Calculated properties

PBE0-D4//rev-vdW-DF2 gives solid Fe2(C2H4OSe2)(CO)6 (C2H4OSe2 has SMILES [Se-]COC[Se-]) (molecular crystal, space group P21, 2 formula units per primitive cell, an ordered model of a disordered crystal) (remark: the same calculation in rev-vdW-DF2 missed its lab check on differences between like compounds; melting and decomposition are ignored; this method overstates metal-organics' vapor pressures, on average over tenfold) a decadic logarithm of the saturation pressure p_sat in Pa at 25 °C of -0.3, a decadic logarithm of the saturation pressure p_sat in Pa at 75 °C of 2.2, a decadic logarithm of the saturation pressure p_sat in Pa at 125 °C of 4.1 and a sublimation temperature at 1 Torr vapor pressure of 346 K.
HSE06 on r²SCAN geometries gives a Ga atom (bonded to 4 O; 3.49 Å from the defect) at interstitial H (charge -1; as H on metal; nearest metals Zn at 1.8 Å, In at 1.8 Å, In at 2.7 Å, Zn at 3.3 Å and Zn at 3.3 Å) in amorphous In-Ga-Zn oxide (In:Ga:Zn = 3:2:1) (remark: such values missed their lab check; a learned potential made the glass; usually not the lowest form at this charge) a NQCC C_Q for Ga-71 of 15.8 MHz.
HSE06 predicts that O_N near the SiO2/Si3N4 interface (0.5 Å deep in the a-Si3N4 layer measured from interface 2, bonded to 3 Si) (remark: one site in one model) has a total spin magnetization in charge state -1 of 0.00 Bohr magnetons, an O–Si bond length, the shortest bond of the O atom, in charge state -1 of 1.619 Å and an atomic charge of O in the intrinsic atomic orbital basis, charge state -1 of -0.90 e.
r²SCAN ΔSCF gives a Be_Hf center in monoclinic HfO2 (charge 0, atom: Hf with 7 O at 2.03 to 2.27 Å and 1 Be at 2.78 Å, 2.8 Å from the defect) (remark: such values missed their lab check, which had only other elements; metastable, as the same atoms form a lower defect; the frozen core may make Hf's shifts 10 to 20% too large) a Hf 4f BE shift vs. pristine crystal of -0.04 eV, an initial-state Hf 4f binding-energy shift with respect to the pristine crystal of -0.05 eV and a screening contribution to the Hf 4f binding-energy shift with respect to the pristine crystal of 0.01 eV.
r²SCAN on HSE06 geometries gives a V_O-Al_La pair in hexagonal La2O3 (charge -1, spin 1/2, on the O site with 4 La at a mean 2.39 Å, about Cs symmetry, nucleus: Al with 3 O at 1.84 to 1.86 Å, part of the defect, 3.93 Å from the atom with the most spin) (remark: the isotropic part lacks core polarization) an isotropic hyperfine parameter a for ²⁷Al of 0.07 MHz and a ²⁷Al dipolar hyperfine coupling b (A_∥ = a_iso + 2b) of 0.63 MHz.
HSE06 gives a Si_B-O_N pair in h-BN (P6_3/mmc) (at the measured lattice, charge -1, spin 1/2, about C1 symmetry, nucleus: N with 3 B at 1.42 to 1.52 Å, 3.12 Å from the atom with the most spin) (remark: this charge is never the stable one) a site-projected net spin of p character (PAW sphere) of 0.012 electrons.
optB88-vdW//rev-vdW-DF2 gives the reaction Cu(dmap)2* → Cu(CH3N(CH3)CH2C(CH3)O)(dmap)* + H* on Al-terminated θ-CuAl2(001) precovered with 21.9 Cu per nm² (1.83 nm² cell, dmap: 1-dimethylamino-2-propoxide) (remark: the same calculation in rev-vdW-DF2 missed its lab check on clean surfaces' barriers; the layer has a lower arrangement that the search missed; the barrier may be far too high, as the path may not begin at the reactant's lowest pose; the surface itself rearranges; the layer rearranges into a lower form than its reference; the layer is metastable; the clean surface was searched harder than the layer) a transition-state energy relative to that on the clean surface, both referenced to the gas phase of 0.52 eV.
ωB97M-V//r²SCAN+rVV10 gives the ligand transfer F* + Hhfac → hfac* + HF, which hands hfac to the added Ga atom (originally bonded to 6 F) on GaF3(01-12) surface with one added formula unit of GaF3 (lateral cell area of 2.01 nm²) (remark: not checked against measurements; a surface atom is also pulled from its site) an energy of the separated products relative to the separated reactants of -0.40 eV, a reaction energy before product desorption, relative to the separated reactants of -0.85 eV and a desorption energy (E_des) of the gas-phase product of 0.45 eV.
B3LYP-D4/C-PCM predicts that the first transition state for cleavage of the Si-N bond in the silicon nitride cluster model SiF3-NHSiF3 by aqueous HF2⁻ (3 further explicit waters, etchant at 1 mol/L, associative path; at this point: Si-O forms) has an internuclear distance of the scissile Si–N bond to the leaving group of 1.678 Å, an absolute value of the imaginary frequency of 56 cm⁻¹, a length of the forming Si–O bond of 3.169 Å and an attack angle relative to the bond to the leaving group of 77 degrees.
ωB97M-V//r²SCAN+rVV10 predicts that the reaction Y* + 3 F* + HI(g) → Y vacancy + YF2I(g) + HF(g) at a top Y atom (originally bonded to 3 O and 3 F) on F-covered bixbyite Y2O3(111) with 3.1 F atoms per nm² (lateral cell area of 1.94 nm²) (remark: r2SCAN+rVV10 missed its lab check on which materials etch) has an energy of the overall reaction per atom removed of 9.02 eV.
DD-RSH-CAM gives a Be_Mg center in MgAl2O4 spinel an emission linewidth at room temperature for electron capture by the +1 charge state of 0.94 eV.
r²SCAN predicts that Pca2₁ HfO2 with 6.25% Lu on cation sites, compensated by vacancies on 1.56% of O sites (epitaxial constraint: polar phase (001), biaxial strain 0%, orientation of lowest energy for this phase, 1 SQS, Hf30Lu2O63) (remark: not checked against measurements) has a pseudocubic short-axis length of 5.041 Å, a b_pc (a_pc ≤ b_pc ≤ c_pc) of 5.083 Å and a longest pseudocubic lattice constant of 5.255 Å.
r²SCAN predicts that a Ga atom (bonded to 4 O; to 5 O without the defect; 3.24 Å from the defect) at an O vacancy holding one H (charge -1; as H on metal; the missing O was bonded to 2 In and 2 Ga; nearest metals In at 1.9 Å, Ga at 2.1 Å, In at 2.2 Å, Ga at 2.3 Å and Ga at 3.4 Å) in indium gallium oxide (amorphous, 2 In per 1 Ga) (remark: not checked against measurements; a learned potential made the glass; it may ionize in a larger cell; metals trap two of the electrons, and in HSE06 such forms are almost never as stable as charge +1; includes a lasting rearrangement of the glass; without the cell's charged background, about 0.2 eV higher per unit of positive charge; with the core hole its sign may differ) has an initial-state Ga 1s binding energy relative to the average for gallium in the defect-free film of 0.00 eV and a Ga 1s binding energy shift without final-state effects, relative to the same atom in the absence of the defect of -0.48 eV.
r²SCAN+rVV10 gives a polar Pca2_1 HfO2(001) slab between the (110) faces of two tungsten electrodes shorted together (10-cation-plane film, bcc W lattice-matched to the film, atomically abrupt single-domain model, cubic fluorite (Fm-3m) reference for P, planes indexed from the interface P is directed away from) (remark: not checked against measurements) a N(E_F) in cation plane 7 of 5.7e-05 per eV per cation, a N(E_F) in cation plane 8 of 0.00069 per eV per cation, a N(E_F) in cation plane 9 of 0.0091 per eV per cation and a N(E_F) in cation plane 10 of 0.25 per eV per cation.
RPBE on r²SCAN geometries gives a Pt_Rh center in RhSi (Pnma) (rich limits from the elemental reference phases or the onset of spontaneous vacancy formation, neglecting secondary compound phases) (remark: not checked against measurements) a solution energy of Pt under Rh-rich conditions, relative to bulk Pt of 0.17 eV and a solution energy of Pt under Si-rich conditions, relative to bulk Pt of -1.41 eV.
PBEsol predicts that zinc blende Al0.67Sc0.33N co-doped with 4.17% Ca and 4.17% Ti on the cation sites (zero stress, one Al28Sc16Ti2Ca2N48 special quasirandom structure (SQS)) (remark: not checked against measurements) has a ΔE vs. wurtzite (B4) of 116.5 meV per formula unit.
transition-state theory on ωB97M-V//r²SCAN+rVV10 predicts that the reaction CH3* + H* → CH4(g) (recombinative desorption) at two bonded surface atoms (Ga-CH3 and N-H) on otherwise adsorbate-free GaN(10-10) slab with an applied in-plane strain of +1.5% (1.35 nm² slab cell) (remark: r2SCAN+rVV10 missed its lab check on barriers) has a log k (base 10, s⁻¹), 700 °C of 0.5, a log k (base 10, s⁻¹), 900 °C of 2.7 and a log k (base 10, s⁻¹), 1100 °C of 4.3.
transition-state theory on RPBE//r²SCAN+rVV10 gives the reaction In(CH3)2* → InCH3* + CH3* (decomposition of an adsorbed fragment; the group's CH3 moves to a surface In atom that is three or more bonds from its site, and its In atom bonds to a surface N atom that is two bonds from its site) at two bonded surface atoms (In-H and N-In(CH3)2) on otherwise clean (10-10)-oriented InN surface (1.61 nm² slab cell) (remark: r2SCAN+rVV10 missed its lab check on barriers; the surface rearranged as it relaxed) a lg(k/s⁻¹), path start → TS, at 400 °C of 10.5, a lg(k/s⁻¹), path start → TS, at 550 °C of 10.8 and a lg(k/s⁻¹), path start → TS, at 700 °C of 11.0.
HISS gives interstitial F near the Si(001)/Si4O5N2 interface (site in a-Si4O5N2 at 0.6 Å from interface no. 2, coordinated by 1 Si in the +1 state and by 1 Si in the -1 state) (remark: one site in one model; includes a wider rearrangement of the stack; its rebonding leaves an atom further out short of a bond; the defect moves or rebonds away from this site; the same calculation in HSE06 missed its lab check) an effective electron correlation energy, U_eff, of the defect in charge state 0 of 0.61 eV.
PBEsol predicts that Zn diffusion along the symmetrical [1-10] tilt boundary (Σ = 3, (111) boundary plane) in face-centred cubic Cu (remark: the same calculation in r2SCAN missed its lab check) has a Q = E_f + E_m along [1-10] (E_f = 0 if no defect must form) of 1.99 eV, a Q = E_f + E_m along [11-2] (E_f = 0 if no defect must form) of 1.99 eV, an activation energy in the easiest direction minus the bulk value of -0.02 eV and an activation energy in the easiest direction minus the bulk value, plus the segregation energy of -0.03 eV.
RPBE//r²SCAN+rVV10 gives the reaction O-SiH2(NEt2)* + N2H4 → O-SiH2(NHNH2)* + HNEt2 (co-reactant's ligand exchange; following O-H* + SiH2(NEt2)2 → O-SiH2(NEt2)* + HNEt2; the grafted Si is bonded to one O of the surface) on α-cristobalite SiO2(101) surface with 4.9 single silanol groups/nm² (periodic cell with a 1.63 nm² cross section) (remark: not checked against measurements) a reactant E_ad (negative for exothermic adsorption) of -0.36 eV, an E_rxn (non-interacting reactants to non-interacting products) of -0.17 eV and a reaction energy from separated reactants to separated products at the most favorable site found of -0.54 eV.
HSE06 predicts that a Cr_Ti center in tetragonal SrTiO3 (I4/mcm) (charge 0, spin 1, about C1 symmetry, nucleus: O with 1 Cr at 1.81 Å, 1 Ti at 2.12 Å and 2 Sr at 2.63 to 2.67 Å, 1.81 Å from the atom with the most spin) (remark: some of the distortion may be the host's own) has a ¹⁷O HFC principal value A_ii (lowest in magnitude) of 6.66 MHz, an intermediate-magnitude principal value of the ¹⁷O hyperfine tensor of -11.0 MHz, a ¹⁷O principal hyperfine coupling constant (largest in magnitude) of 12.2 MHz and a core spin-polarisation contribution to A_iso(¹⁷O) of -1.25 MHz.
harmonic transition-state theory on RPBE//rev-vdW-DF2 predicts that the reaction H2* → 2 H* on Al/Sc-terminated Al3Sc(111) precovered with 6.0 I per nm² (1.16 nm² cell) has a 200 °C forward rate constant, log10(k/s⁻¹) of 2.9, a 300 °C forward rate constant, log10(k/s⁻¹) of 4.1, a 400 °C forward rate constant, log10(k/s⁻¹) of 4.8, a log10 of the reverse rate constant in s⁻¹ at 300 °C, per site at unit coverages of 5.3 and a base-10 logarithm of the reaction probability per incident gas molecule at 300 °C, if not blocked by the layer of -8.0.
HSE06-D3(BJ)//r²SCAN+rVV10 gives the etch step CH2F2(g) → CH2F (on 1 As) + F (on 1 Ga) (CH2F2 breaking its C-F bond) on bare In0.5Ga0.5As(110) (1.46 nm² cell) (remark: its k-points omit Γ, so the gap may be too wide; the alloy is an ordered stand-in) a calculated electronic band gap of the thin slab prior to the step, with surface states included of 1.97 eV, a vacuum-referenced highest occupied eigenvalue of the slab prior to the step of -5.54 eV, an E_LUMO (slab, before reaction, vs. vacuum) of -3.56 eV, a calculated thin-slab band gap including surface states at the transition state of 1.99 eV and a calculated E_g of the thin slab with adsorbed products, surface states included of 2.00 eV.